ilmenite-type lithium metaniobate (R-3), Ir_{Nb} defect, on 1 of 8 sublattice sites by r2SCAN => calculated width of the largest electronic gap close to E_F 1.797 eV, calculated highest occupied to lowest unoccupied eigenvalue gap 0.410 eV; vs measured: undoped LiNbO3 (R3c): band gap 4.0 eV (approximate)
S8Sn3Ti (R-3m), Ti_{i}× defect, calculated in a cell of 24 atoms by PBEsol (remark: doubtful) => net spin magnetic moment per cell 0.070 μ_B, maximum local spin moment 0.026 μ_B